| crystal | space group | theory | mean Bader basin volume (La) [Å³] | mean Bader basin volume (Ru) [Å³] | mean Bader basin volume (Ag) [Å³] |
|---|---|---|---|---|---|
| La4RuAg3 | No. 123 | r2SCAN | 23.8 | 26.9 | 29.4 |